{"compound": "MnS2", "space_group": "P-3m1", "system": "sheet, 2 layers", "method": "LDA (VWN)", "density of states within about 0.2 eV of the Fermi level [states/eV per atom]": 0.421, "spin polarisation near the Fermi level [%]": -17.35, "largest spin moment on one atom [μB]": 2.793}
{"compound": "LaZn2In", "space_group": "Pmma", "method": "HSE06 hybrid DFT", "density of states within about 0.2 eV of the Fermi level [states/eV per atom]": 0.314}
{"compound": "(10-11)-oriented KRuO3 surface", "space_group": "R-3m", "system": "film thickness 13.4 Å", "method": "GGA-PBEsol", "density of states within about 0.2 eV of the Fermi level [states/eV per atom]": 0.500}
{"compound": "RuCuZn2", "space_group": "Fm-3m", "method": "r2SCAN meta-GGA", "density of states within about 0.2 eV of the Fermi level [states/eV per atom]": 0.286, "mean Fermi velocity [10⁵ m/s]": 6.388}
{"compound": "YZnRhGe2", "space_group": "I-4m2", "method": "HSE12s", "density of states within about 0.2 eV of the Fermi level [states/eV per atom]": 0.292}
{"compound": "Ru2Co3", "system": "(001) film, thickness ≈ 13 Å, indexed as {110} in the underlying cubic cell, Ir substituted for the outermost Ru", "method": "HSE06 hybrid DFT", "density of states within about 0.2 eV of the Fermi level [states/eV per atom]": 0.484, "spin polarisation near the Fermi level [%]": -27.64, "largest spin moment on one atom [μB]": 2.290}
{"compound": "(110)-oriented Mg8Pt2Bi3 surface", "space_group": "Cmmm", "system": "film thickness 15.3 Å", "method": "r2SCAN meta-GGA", "density of states within about 0.2 eV of the Fermi level [states/eV per atom]": 0.346}
{"compound": "SrY2Ni4Ga2", "space_group": "C2/m", "method": "r²SCAN+rVV10", "density of states within about 0.2 eV of the Fermi level [states/eV per atom]": 0.566}
{"compound": "(110)-oriented AgZn4 surface", "space_group": "I4/m", "system": "film thickness 13.0 Å", "method": "r2SCAN meta-GGA", "density of states within about 0.2 eV of the Fermi level [states/eV per atom]": 0.307}
{"compound": "HfMn2P2", "system": "(100) film, ~8 Å thick, indexed on the ordered crystal's axes, outermost Mn replaced by Re", "method": "GGA-PBEsol", "density of states within about 0.2 eV of the Fermi level [states/eV per atom]": 0.709}
{"compound": "(110)-oriented Sc4Pd5Ag surface", "space_group": "P4/mmm", "system": "film thickness 7.0 Å", "method": "GGA-PBEsol", "density of states within about 0.2 eV of the Fermi level [states/eV per atom]": 0.621}
{"compound": "(100)-oriented Fe4Co3Pd surface", "space_group": "I4/mmm", "system": "film thickness 7.7 Å", "method": "HISS", "density of states within about 0.2 eV of the Fermi level [states/eV per atom]": 0.166, "spin polarisation near the Fermi level [%]": 19.58, "largest spin moment on one atom [μB]": 3.431}